Simulation summary

extra O atom at an interstitial site near the amorphous SiO₂/amorphous InGaZnO₄ interface (1.7 Å into the amorphous InGaZnO4 from interface 2, bonded to 1 O at charge +2, bonded to 1 Ga + 1 In + 1 Zn at charge -2) was studied in DFT-HSE06 (remark: one site in one model; this method missed its lab check), where its trap energy E_T − E_V for the +1/0 transition, with respect to the a-InGaZnO₄ valence band equals 1.03 eV, its CTL (+1/0) depth below the a-InGaZnO₄ CBM equals 1.59 eV, its trap energy E_T − E_V for the +1/0 transition, with respect to the a-SiO₂ valence band equals 2.20 eV and its CTL (+1/0) depth below the a-SiO₂ CBM equals 5.28 eV.